Computed values

According to r2SCAN, a Ge(Ca)^× center in ZnCu4Ca2Ge3 (space group P-4m2) (30-atom cell) has an average outward movement of the atoms coordinating the defect site of -0.009 angstrom and a maximum host-atom displacement of 0.157 angstrom.